DFT results

Formula; Symmetry; System; Theory; Unit-cell edge length a [angstrom]; Unit cell dimension c [angstrom]; ⟨d⟩ from the doped site to its 4 NNs [angstrom]; Atomic volume change ΔΩ/Ω_0 [%]
rhombohedral ordered Sn0.2Si0.8C; #160; substitutional B impurity at the C site (BC) (site 1 of 5), B doping level: 20%; DFT (PBEsol); 3.153; 40.56; 2.136; 2.083